formula & symmetry & functional & DOS at the Fermi level [per eV per atom] \\
\hline
BaSr5Bi4 & C2/m & r2SCAN+rVV10 & 0.030 \\
Y4Te5Se & C2/m & r2SCAN+rVV10 & 0.059 \\
hexagonal Mg2CoGe & No. 194 & r2SCAN meta-GGA & 0.27 \\
tetragonal Sr4GaSb4 & No. 137 & r2SCAN+rVV10 & 0.47 \\